Calculated properties

r²SCAN run on rhombohedral KLi6TaO6 in R-3m finished: bulk modulus B = 103 GPa
r2SCAN+rVV10 run on Ba4GeSiS8 in Pmc21 finished: bulk modulus B = 40 GPa
r²SCAN run on La2InGaO6 in P21/c finished: bulk modulus B = 169 GPa
r²SCAN run on rhombohedral Ca4PtAgAu2 in R-3m finished: bulk modulus B = 55 GPa
r²SCAN run on orthorhombic PtSbSe in Pmn21 finished: bulk modulus B = 107 GPa
r²SCAN run on cubic Nb6RuAl in Pm-3 finished: bulk modulus B = 194 GPa
r²SCAN run on tetragonal Ti2RuRh9 in P4/mmm finished: bulk modulus B = 266 GPa
r²SCAN run on hexagonal SmAgSi in P-62m finished: bulk modulus B = 89 GPa
r2SCAN+rVV10 run on tetragonal CoMnTe2 in P-4m2 finished: bulk modulus B = 20 GPa
r²SCAN run on hexagonal Ti6NiS2 in P-62m finished: bulk modulus B = 156 GPa
r2SCAN+rVV10 run on orthorhombic Sr2CuAsP in Pmmn finished: bulk modulus B = 55 GPa
r²SCAN run on tetragonal Sc2AuGe2 in P4/mbm finished: bulk modulus B = 107 GPa
r²SCAN run on orthorhombic Y3FeB7 in Cmcm finished: bulk modulus B = 169 GPa
r²SCAN run on Mo2AlC MAX phase in P63/mmc finished: bulk modulus B = 209 GPa
r²SCAN run on rhombohedral Ba2Ca5 in R-3m finished: bulk modulus B = 14 GPa
r²SCAN run on orthorhombic VSnSb in Fmmm finished: bulk modulus B = 79 GPa
r²SCAN run on tetragonal Sc2MgGa9 in P4/mmm finished: bulk modulus B = 74 GPa
r²SCAN run on monoclinic Pt2PdGe in C2/m finished: bulk modulus B = 188 GPa
r2SCAN+U run on rhombohedral Sr3NiRhO6 in R-3c finished: bulk modulus B = 120 GPa
r²SCAN run on monoclinic CuZnGa2 in P21/m finished: bulk modulus B = 88 GPa
r²SCAN run on MnCoRh2 in P4/mmm finished: bulk modulus B = 192 GPa
r²SCAN run on rhombohedral LiScS2 in R-3m finished: bulk modulus B = 59 GPa
r2SCAN+rVV10 run on triclinic C22H14N4O4 in P-1 finished: bulk modulus B = 15 GPa
r²SCAN run on cubic HfCoIrGa in F-43m finished: bulk modulus B = 199 GPa